r²SCAN run on tetragonal YCoRh2B in P4/mmm finished: reflectance (λ = 450 nm) = 56 %, reflectance (λ = 550 nm) = 59 %, reflectance (λ = 633 nm) = 54 %, reflectance (λ = 650 nm) = 54 %